| Crystal | Space group | Case | Theory | Remark | Result |
|---|---|---|---|---|---|
| argutite (GeO2) | - | palladium incorporated on the germanium sublattice, charge 0, atom: Ge with 6 O at 1.86 to 1.92 Å, 2.9 Å from the defect | r2SCAN ΔSCF | such values missed their lab check | core-level Ge 2p binding-energy shift (relative to the perfect crystal) -0.16 eV; initial-state part of the Ge 2p shift (relative to the perfect crystal) -0.13 eV; final-state (screening) part of the Ge 2p shift (relative to the perfect crystal) -0.03 eV |
| CuAl2 | I4/mcm | freestanding 1.1-nm-thick (100)-oriented thin film, 11 atomic layers, both faces Al-terminated and cut 1.09 Å above the next Al layer, with 3.5 O atoms/nm² adsorbed in an ordered layer on the top face | PBEsol on rescaled r2SCAN geometries | this method missed its lab check on elements' work functions; partly reconstructed from the ideal cut | work function (mean of the top and bottom faces) 4.42 eV |
| wurtzite AlN | P63mc | Mo on Al's site, charge 0, spin 1/2, about Cs symmetry, nucleus: Al with 4 N at 1.87 to 1.89 Å, 3.19 Å from the atom with the most spin, mean of 2 alike | DD-PBE0 on HSE06 geometries | the ground state is unsure; the isotropic part lacks core polarization | isotropic ²⁷Al hyperfine coupling a 3.39 MHz; axial ²⁷Al hyperfine coupling b (A∥ = a + 2b) 0.53 MHz |
| MgZnO2 | Pmc21 | Pd on Mg's site, an ordered alloy | HSE06 | - | distance from the Pd atom to its nearest neighbour, O (charge +2) 1.99 Å; displacement of the Pd atom from the lattice site (charge +2) 0.34 Å; distance from the Pd atom to its nearest neighbour, O (charge +1) 2.03 Å; displacement of the Pd atom from the lattice site (charge +1) 0.02 Å; distance from the Pd atom to its nearest neighbour, O (charge 0) 2.13 Å; displacement of the Pd atom from the lattice site (charge 0) 0.15 Å |
| initial intermediate in aqueous-phase Si–O bond breaking by HF in the SiF3–OSi(OH)3 cluster model of SiO2 | - | 6 further explicit waters, etchant at 1 mol/L, associative path; at this point: adduct | B3LYP-D4/C-PCM | - | Si-O distance (bond to the leaving group) 1.647 Å |
| amorphous In-Zn-O with In:Zn = 1:5 | - | Zn atom (bonded to 4 O; 2.59 Å from the defect) at two interstitial H from a split H2 (charge 0; as one H on metal and a hydroxyl; the metals nearest to either H are Zn at 1.7 Å, Zn at 1.7 Å, Zn at 2.3 Å, Zn at 2.4 Å and Zn at 2.6 Å) | r2SCAN | not checked against measurements; a learned potential made the glass; with the core hole its sign may differ | initial-state Zn 1s binding-energy shift (relative to its element's mean in the defect-free film) 0.14 eV; initial-state Zn 1s binding-energy shift (relative to the same atom without the defect) 0.42 eV |
| [V(NO3)(H2O)5]2+ in water | - | capped trigonal prismatic, triplet, ligand bound by 2 O; ligand, in any protonation state: nitrate | ωB97M-V/SMD//B3LYP-D4 with 12 explicit outer waters | - | total intrinsic atomic orbital charge on the outer waters 0.71 e |
| In-Ga-Zn oxide (amorphous, 2:3:1 metal atomic ratio) | - | Zn atom (bonded to 4 O; 2.24 Å from the defect) at an O vacancy (charge +2; the missing O was bonded to 1 In, 2 Ga and 1 Zn; nearest metals Zn at 2.2 Å, Ga at 2.3 Å, Ga at 2.3 Å, In at 2.5 Å and Ga at 3.3 Å) | r2SCAN | not checked against measurements; a learned potential made the glass; includes a lasting rearrangement of the glass; without the cell's charged background, about 0.2 eV higher per unit of positive charge; with the core hole its sign may differ | initial-state Zn 1s binding-energy shift (relative to its element's mean in the defect-free film) -0.16 eV; initial-state Zn 1s binding-energy shift (relative to the same atom without the defect) -0.17 eV |
| monoclinic HfO2 | - | vanadium incorporated on the hafnium sublattice, charge -1, spin 1, about C1 symmetry, nucleus: O with 3 Hf at 2.12 to 2.18 Å and 1 V at 2.30 Å, 2.3 Å from the atom with the most spin | HSE06 | - | net p spin on the atom (in its PAW sphere) -0.008 electrons |
| near-interface H interstitial in the nitrided SiO2/4H-SiC(11-20) stack | - | 2.1 Å into the amorphous SiO2 from interface 1, bonded to 1 N at charge +1, bonded to 1 Si at charge -1 | HSE06 | one site in one model; its depth differs with its charge | net spin moment (charge state +1) 0.00 μB; length of the H atom's shortest bond, to N (charge state +1) 1.032 Å; intrinsic atomic orbital (IAO) charge of the H atom (charge state +1) 0.32 e |
| gas-phase abstraction reaction between Ta(N(CH3)2)5 and CH3 producing Ta(CH3NCH2)(N(CH3)2)4 plus CH4 | - | - | ωB97M-V//ωB97X-D3(BJ) | this method missed its lab check on activation energies | activation enthalpy at 298 K (from separated reactants, doublet path) 31.5 kJ/mol |
| In-Ga-Zn oxide (amorphous, 3:2:1 metal atomic ratio) | - | In atom (bonded to 6 O and 1 H; to 6 O without the defect; 2.37 Å from the defect) at an O vacancy holding one H (charge -1; as H on metal; the missing O was bonded to 2 In and 1 Ga; nearest metals Ga at 1.7 Å, In at 1.8 Å, In at 2.2 Å, Ga at 3.1 Å and Ga at 3.4 Å) | LAK on r2SCAN geometries | such values missed their lab check, which had only other elements; a learned potential made the glass; it may ionize in a larger cell; metals trap two of the electrons, and in HSE06 such forms are almost never as stable as charge +1 | quadrupole coupling C_Q of ¹¹⁵In -297 MHz |